Computed values

Calculations on VSn2 [Fddd] with SevenNet-l3i5 (machine-learned potential) yield an energy relative to the P6422 structure of -286.6 meV/atom.